Calculated properties

When SrIrPtSn2 (P4/nmm) is calculated with DFT (r2SCAN), the E_f is -0.7 eV/atom. When a Ca monovacancy (V_Ca) in CaAl2Te4 (P4/nbm) is calculated with r2SCAN+rVV10 with HSE06 band edges, the ε(+1/0) − Ev is 0.09 eV, the Ec − ε(+1/0) is 1.88 eV, the ε(0/-2) − Ev is 0.40 eV and the Ec − ε(0/-2) is 1.58 eV. When RbOsOBr4 (C2/m) is calculated with r2SCAN+rVV10, the layer thickness d (between outermost atomic centres) is 3.59 Å, the bulk interlayer spacing is 6.14 Å and the nearest atom-pair distance across the interlayer gap is 3.58 Å. When a neutral Te vacancy in chalcopyrite CuGaTe2 (I-42d) (Te-rich) is calculated with r2SCAN+rVV10, the defect formation enthalpy ΔHf is 2.8 eV.